DFT results

Q: What does DFT (r2SCAN) give for the (010) Ca3Pd4Sn2 surface (C2/m) (6.8 Å thick film) (remark: doubtful)?
A: The density of states within about 0.2 eV of the Fermi energy is 0.614 states/eV per atom.

Task: estimate the DFT (r2SCAN) result for the (0001) surface of C40 TiSi2 (P6222) (4.4 Å film).
Answer: density of states within about 0.2 eV of the Fermi energy 0.658 states/eV per atom